Within r2SCAN+rVV10, the (0001) face of CaAlGeH (R-3m) is found to have an ionization potential of 3.1 eV.
Within GGA-PBEsol, CrOCl (Pmmn) (compare: mixture) is found to have a volume in PBEsol of 16.49 Å³ per atom, a formation energy in PBEsol of -1.599 eV per atom and a largest moment on an atom in PBEsol of 2.38 μB. In the lab, it shows a formation enthalpy of -139 kcal/mol.
Ba2BiInSe5 (Cmc21) was studied in r2SCAN+rVV10, where its density equals 6.02 g/cm³, its energy above competing phases equals -24 meV/atom and its cohesive energy equals 4.01 eV/atom. When Ba2BiInSe5 (Cmc21) is measured, the density is 6.049 g/cm³ (single crystal, 293 K, X-ray density, single-crystal X-ray diffraction).
The (101) face of Ba$_3$LaBi$_2$ (Immm) was studied in GGA-PBE, where its surface energy equals 0.5 J/m2.
Si: the Si(001) surface with 4 O and 1 H added, structure d58012 was studied in PBEsol, where its energy from the start equals 0.26 eV.
Within r²SCAN, Li$_4$OsH$_6$ (R-3c) is found to have a formation energy of -0.5 eV/atom.
The (01-12) face of Th$_2$N$_2$S (P-3m1) was studied in r²SCAN, where its surface energy equals 1.1 J/m2.
GaSb–AlSb alloy (40% AlSb) doped with Mg to 10^19.5 cm⁻³, grown at 450 °C, anion share 0.5 and a hydrogen partial pressure of 10^−3 bar, with a post-growth anneal at 350 °C was studied in r2SCAN, where its log10 of the holes per cm³ equals 19.50, its log10 of the compensating charge per cm³ equals 13.91, its log10 of the solubility per cm³ equals 19.28 and its supersaturation equals 0.0707 eV.
TiN: the TiN(001) surface with 2 O and 1 H added, and 1 N removed, structure 38d566 was studied in PBEsol, where its energy from the start equals -0.40 eV.
Within r²SCAN, ScInSe2 (R-3m) is found to have a calculated band gap of 0.4 eV.
Hf$_2$Pd (I4/mmm) was studied in GGA-PBE, where its formation energy equals -0.5 eV/atom.
Within r²SCAN, AcNiSi$_2$ (Cmcm) is found to have a formation energy of -0.7 eV/atom.